First-principles data

tetragonal WMo$_{6}$ [I4/mmm]; DFT (PBEsol); volume: 15.4 Å³ per atom
tetragonal MgZrRh [P4/nmm]; r2SCAN-L (remark: doubtful: it includes the strain energy of another functional's geometry); energy of formation: -0.53 eV per atom